{"formula": "H-terminated Si(100)-(2×1) (one H per dimer atom)", "case": "band of the antisymmetric C-H stretch of CH3 bonded to C (2 modes per cell) at the reacting site after the step Si-H* + Hf(NEtMe)4 → Si-NEtMe* + HfH(NEtMe)3, slab model with a cell area of 1.2 nm²", "xc": "rev-vdW-DF2", "remark": "the product may have lower forms", "intensity-weighted ⟨ν̃_harm⟩ [cm^-1]": 3012}